Calculated properties

| Formula | Space group | Method | Remark | Mixing energy relative to V₂Co and Zr₂Co in the I4/mcm structure [meV per atom] |
|---|---|---|---|---|
| Zr3VCo2 | Fmm2 | DFT (PBEsol) | doubtful: the cell and its end members may not have kept one structure | 87.11 |